compound  symmetry  system  theory  ε_⊥ (normal to the (001) plane) [%]
tetragonal Pb1 S5 Sn4  #139  (001) plane strained biaxially by +0.8%  PBEsol  -0.163